A neutral Te vacancy (V(Te)) (next to 3 Ge) in GeSc₂Se₂Te₂ [R3m, no. 160] (simulation box of 28 atoms) was studied in LDA, where its near-Fermi-level density of states (DOS, window half-width ≈ 0.4 eV) equals 0.285 states/eV per atom. Within GGA-PBE, a neutral Cd vacancy (site 2 of 2) in Cd2SeSO8 [Pm] (24-atom cell, from the pure elements) is found to have a formation enthalpy of 5.6 eV. Within rev-vdW-DF2, the Cu3Au-type ZrIr₃ (111) surface (13.8 Å thick) is found to have a work function φ of 5.0 eV. the ordered SnS₀.₅Te₀.₅ (112̄0) surface [R3̄m, no. 166] (4.3 Å thick) was studied in GGA-PBEsol, where its EA equals 3.7 eV. the ordered LiCl₀.₇₅Br₀.₂₅ (010) surface [C2/m, no. 12] (3.6 Å thick) was studied in GGA-PBEsol, where its surface formation energy equals 0.3 J/m2. PbGe11 [P3m1] was studied in TPSS (remark: doubtful), where its near-Fermi-level density of states (DOS, window half-width ≈ 0.4 eV) equals 0.107 states/eV per atom. CrReO₄ [P4̄3m, no. 215] was studied in GGA-PBEsol, where its modulus of rigidity (Hill average) equals 15.92 GPa, its E_Hill equals 45.25 GPa, its elastic modulus C11 equals 110.5 GPa, its elastic modulus C12 equals 89.13 GPa, its elastic modulus C44 equals 20.80 GPa and its VRH Poisson's ratio equals 0.422. bct In was studied in GGA-PBE, where its lattice parameter a equals 3.933 Å, its cell parameter along the c axis equals 3.577 Å, its D_calc equals 6.892 g/cm^3, its mean nearest-neighbour (NN) spacing equals 3.306 Å and its average bond length from In to its 10 closest atoms equals 3.361 Å. Experiment gives In (I4/mmm) a = 3.252, c = 4.946 Å (tetragonal, 299 K) and a density of 7.29 g/cm³ (distorted cubic close-packed, 298 K). A Cl substitutional on N (Cl(N)) in Al₆C₃N₂ [R3̄m, no. 166] (site fraction 1/6) was studied in HSE (remark: doubtful), where its calculated maximum bandgap in the neighbourhood of the Fermi energy equals 1.304 eV, its total spin magnetic moment of the cell equals 0.444 μ_B and its largest local magnetic moment (spin contribution) equals 0.008 μ_B. Within PBE+D3(BJ), a neutral S vacancy (site 1 of 4) in NbW3S8 [Pmm2] (24-atom cell, from the pure elements) is found to have a formation enthalpy of 3.7 eV. Within GGA-PBEsol, a Ba substitutional on K (Ba(K)) (6-fold site) in K₃GaO₃ [C2/m, no. 12] (site fraction 1/12) (remark: doubtful) is found to have a ΔE_sub of 0.0 eV. Within SevenNet-l3i5 (machine-learned potential), neutral H at an interstitial site (Hᵢ) in scrutinyite (PbO₂) (24-atom host supercell, Pb-rich regime) is found to have a formation enthalpy of -1.7 eV. A (11-20) film of YAlO3 (about 8 Å thick (on the ordered crystal's own axes), with Se for the outermost O) was studied in GGA-PBEsol, where its ionisation energy equals 6.9 eV. the PdNiGe₂ (100) surface [Pmn2₁, no. 31] (3.6 Å thick) was studied in GGA-PBE, where its surface formation energy equals 1.0 J/m2. Within GGA-PBEsol, the (100) surface of C54 TiGe2 [Fddd] (6.2 Å film) is found to have a near-Fermi-level density of states (DOS, window half-width ≈ 0.2 eV) of 0.860 states/eV per atom. Within HSE, the phenacite-type Ge₃N₄ (0001) surface (6.2 Å thick) is found to have an ionisation energy of 7.0 eV.